[TASK] an O vacancy near the interface of amorphous HfO2 on amorphous In3GaZn2O8, 1.6 Å into the amorphous In3GaZn2O8 from interface 2, at a site bonded to 1 Hf + 2 In + 1 Zn (remark: one site in one model; one charge is only metastable; the glass itself may hold the carrier; includes a wider rearrangement of the stack; a lower structure may be missing; the same calculation in HSE06 missed its lab check): Fermi level above the amorphous In3GaZn2O8 VBM at which charge states +2 and 0 have equal formation energy = 2.39 eV
[r2SCAN meta-GGA] defect complex of Sn_In and H near the interface of amorphous Al2O3 on amorphous In3GaZn2O8, 0.0 Å into the amorphous Al2O3 from interface 1 (remark: one site in one model; one charge is only metastable; the same calculation in HSE06 missed its lab check): Fermi level above the amorphous In3GaZn2O8 VBM at which charge states +2 and +1 have equal formation energy = 2.58 eV